tetragonal Hg2STe [#115] (+1% isotropic strain within the (001) plane) was studied in SCAN+rVV10, where its strain energy equals 0.922 meV/atom and its direction-averaged in-plane stress σip (positive for tension) equals 0.503 GPa. SrC2-I (+2.4% isotropic strain within the (110) plane) was studied in PBEsol, where its strain energy equals 7.927 meV/atom and its direction-averaged in-plane stress σip (positive for tension) equals 3.238 GPa. Pt5Au [P4/mmm] (+2.4% biaxial strain in the (001) plane, other dimensions held) was studied in EAM (force field), where its strain energy equals 21.80 meV/atom and its direction-averaged in-plane stress σip (positive for tension) equals 8.077 GPa. Al3InS6 [Cm] (+3% biaxial strain in the (001) plane, other dimensions held) was studied in PBEsol, where its strain energy equals 10.12 meV/atom and its direction-averaged in-plane stress σip (positive for tension) equals 2.037 GPa. Within PET-OMat-S (machine-learned potential), cubic TaRbF6 [#225] (uniaxially strained by +1% along [001]) is found to have a strain energy of 0.270 meV/atom and a σ (uniaxial, tension positive) of 0.313 GPa. Within PBEsol, tetragonal InAlO2 [#107] (uniaxially strained by +2% along [110], zero transverse strain) is found to have a strain energy of 5.180 meV/atom and a σ (uniaxial, tension positive) of 5.361 GPa. orthorhombic YSmO2Br2 [#74] (+1% (001) biaxial strain, out-of-plane dimension fixed) was studied in r²SCAN+D3(BJ) (remark: doubtful), where its strain energy equals 2.003 meV/atom. trigonal AlInN2 [#156] (uniaxially strained by +1.5% along [0001]) was studied in PET-MAD-S 1.6 (machine-learned potential), where its strain energy equals 2.830 meV/atom and its σ (uniaxial, tension positive) equals 4.680 GPa. trigonal V2HfBaO8 [#164] (+2% (10-10) biaxial strain, out-of-plane dimension fixed) was studied in LDA, where its strain energy equals 6.485 meV/atom and its direction-averaged in-plane stress σip (positive for tension) equals 3.089 GPa. Within PET-MAD-S 1.6+D3(BJ) (machine-learned potential), tetragonal Rb4SSe [#123] (+1% isotropic strain within the (001) plane) is found to have a strain energy of 0.804 meV/atom and a direction-averaged in-plane stress σip (positive for tension) of 0.317 GPa. rock-salt MgSe [Fm-3m] (+3.6% uniaxial strain along [001]) was studied in r²SCAN, where its strain energy equals 7.717 meV/atom and its σ (uniaxial, tension positive) equals 3.161 GPa. Within PBEsol, Al2PSb [P-4m2] (+1% biaxial strain in the (110) plane) is found to have a strain energy of 1.439 meV/atom and a direction-averaged in-plane stress σip (positive for tension) of 0.959 GPa. Within PET-OMat-S (machine-learned potential), tetragonal Ga2Fe2YC [#123] (-3% isotropic strain within the (001) plane) is found to have a strain energy of 28.76 meV/atom and a direction-averaged in-plane stress σip (positive for tension) of -11.84 GPa. Within optB86b-vdW, hexagonal NbYN2 [#194] (+3% isotropic strain within the (0001) plane) is found to have a strain energy of 32.44 meV/atom and a direction-averaged in-plane stress σip (positive for tension) of 13.95 GPa. tetragonal Mo5Nb2Ta [#139] (-1% isotropic strain within the (001) plane) was studied in PET-OMat-S (machine-learned potential), where its strain energy equals 4.211 meV/atom and its direction-averaged in-plane stress σip (positive for tension) equals -4.128 GPa. Within PBEsol, rhombohedral Mg3N2 [#167] (uniaxially strained by +1% along [0001], zero transverse strain) is found to have a strain energy of 0.681 meV/atom and a σ (uniaxial, tension positive) of 1.946 GPa. Within N12, Na2TlInBr4 [P2/m] (-1.5% uniaxial strain along [100]) is found to have a strain energy of 0.515 meV/atom and a σ (uniaxial, tension positive) of -0.247 GPa. LiRhS2 [P-3m1] (+3% shear strain between [0001] and [1-100]) was studied in PET-MAD-S 1.6+D3(BJ) (machine-learned potential), where its strain energy equals 1.505 meV/atom and its shearing stress equals 1.045 GPa. Within PBEsol, rhombohedral Cd4S2SeTe [#160] (uniaxially strained by +1.5% along [1-100]) is found to have a strain energy of 0.837 meV/atom and a σ (uniaxial, tension positive) of 0.667 GPa. BC8 Si (uniaxially strained by +2.4% along [111]) was studied in Stillinger-Weber (force field), where its strain energy equals -1.416 meV/atom and its σ (uniaxial, tension positive) equals -0.511 GPa. Within MACE-MPA-0+D3(BJ) (machine-learned potential), Sc3InN4 [Pm-3m] (-1% uniaxial strain along [111]) is found to have a strain energy of 1.335 meV/atom and a σ (uniaxial, tension positive) of -3.712 GPa. monoclinic ZrSe2I2 [#12] (+2% isotropic strain within the (001) plane) was studied in r²SCAN+D3(BJ)-ATM, where its strain energy equals 5.447 meV/atom and its direction-averaged in-plane stress σip (positive for tension) equals 1.284 GPa. monoclinic Cd5MgS6 [#8] (-3.6% (010) biaxial strain, out-of-plane dimension fixed) was studied in PET-MAD-S 1.6+D3(BJ) (machine-learned potential), where its strain energy equals 28.22 meV/atom and its direction-averaged in-plane stress σip (positive for tension) equals -5.484 GPa. B2NP [P-4m2] (+3% biaxial strain in the (110) plane) was studied in PBEsol, where its strain energy equals 24.53 meV/atom and its direction-averaged in-plane stress σip (positive for tension) equals 14.79 GPa.